Computed values

Si: the Si(001) surface with 1 Cl, 1 P, 1 Si and 2 H added, structure 748ef0
functional: PBEsol
E_rel (start = 0): -3.64 eV